DFT results

Formula & System & Theory & Remark & Result \\
\hline
fluorinated monoclinic HfO$_{2}$($\bar{1}$11) surface with 18.3 F atoms per nm² & one impact of a neutral 25 eV Ne atom, vertical incidence, aimed 0.1 Å from the highest Hf, line passing 0.54 Å from an F at z = +1.8 Å and 0.10 Å from an Hf at z = 0 (z up from the top), slab 0 K, depth below the host's top atom, negative above & r2SCAN molecular dynamics & one trajectory, not a mean & instantaneous projectile kinetic energy (t = 33.5 fs) 5.54 eV; instantaneous projectile kinetic energy (t = 43 fs) 4.33 eV; instantaneous projectile kinetic energy (t = 62.9 fs) 4.49 eV; instantaneous projectile kinetic energy (t = 92.2 fs) 4.54 eV; instantaneous projectile kinetic energy (t = 121.9 fs) 4.54 eV; instantaneous projectile kinetic energy (t = 141.5 fs) 4.60 eV \\
isolated h-BN monolayer & one impact of a neutral 50 eV Ar atom, incident at 75° from the normal, on a line that passes 1.75 Å from N at the top and 1.78 Å from B at the top, slab at 0 K, depths below the host's highest atom, negative above it & r2SCAN molecular dynamics & one trajectory, not a mean & instantaneous projectile kinetic energy (t = 0.8 fs) 50.03 eV; instantaneous projectile kinetic energy (t = 5 fs) 50.03 eV; instantaneous projectile kinetic energy (t = 9.2 fs) 49.99 eV; instantaneous projectile kinetic energy (t = 13.4 fs) 49.92 eV; instantaneous projectile kinetic energy (t = 17.6 fs) 49.82 eV; instantaneous projectile kinetic energy (t = 21.8 fs) 49.63 eV \\
Cl-terminated Si(100)-(2×1) (one Cl per dimer atom) & one impact of a neutral 25 eV Kr atom, vertical incidence, aimed 0.1 Å from the highest Si, line passing 0.75 Å from an Cl at z = +1.9 Å and 0.10 Å from an Si at z = 0 (z up from the top), slab 0 K, depth below the host's top atom, negative above & r2SCAN molecular dynamics & one trajectory, not a mean & instantaneous projectile kinetic energy (t = 56.4 fs) 6.32 eV; instantaneous projectile kinetic energy (t = 73.4 fs) 4.69 eV; instantaneous projectile kinetic energy (t = 122.7 fs) 1.23 eV; instantaneous projectile kinetic energy (t = 248.4 fs) 0.78 eV; instantaneous projectile kinetic energy (t = 371.4 fs) 1.11 eV; instantaneous projectile kinetic energy (t = 449.4 fs) 1.18 eV \\
rearranged form of bare β-Si3N4(0001) & one impact of a neutral 50 eV Ar atom, incident at 55° from the normal, on a line that passes 0.82 Å from N 0.5 Å below the top and 1.53 Å from Si 1.9 Å below the top, slab at 0 K, depths below the host's highest atom, negative above it & r2SCAN molecular dynamics & one trajectory, not a mean & instantaneous projectile kinetic energy (t = 115.5 fs) 4.31 eV \\
bare (110) face of W & one impact of a neutral 5 eV Cl atom, impacting along the normal, in-plane distances 0.87 Å from the uppermost W and 0.84 Å from an W 2.1 Å below the top, at 0 K, when the force on the projectile peaks & r2SCAN molecular dynamics & the total energy wasn't well conserved; one trajectory, not a mean & projectile kinetic energy 2.09 eV \\